Calculated properties

KNbO3 (perovskite), (001) film, -3% epitaxial strain, P4mm structure, pseudocubic cell with a ≤ b / LDA (remark: not checked against measurements) / average polar displacement of Nb along a 0.000 Å / mean Nb polar displacement along the b axis 0.000 Å / average c-axis polar displacement of niobium atoms 0.230 Å